Simulation summary

| Compound | Space group | System | Functional | Remark | Result |
|---|---|---|---|---|---|
| Nd₂Te₃(100) surface | Pnma, #62 | Te-terminated, with Nd and Te beneath, from the bulk band edges | r2SCAN+rVV10 | 4f levels left out | electron affinity 4.90 eV |
| L10 AlMn | - | Ru as a dilute alloying solute | r2SCAN meta-GGA | it replaces Mn | E_sol at the solubility limit 0.47 eV; solute relaxation volume -0.4 Å³ per solute atom; solute magnetic moment 0.5 μB |